Calculated properties

| formula | case | method | remark | ΔE_sub [eV] |
|---|---|---|---|---|
| 3R-AgInO₂ | yttrium substituting for silver, 1 out of 16 | r2SCAN | doubtful | -3.50 |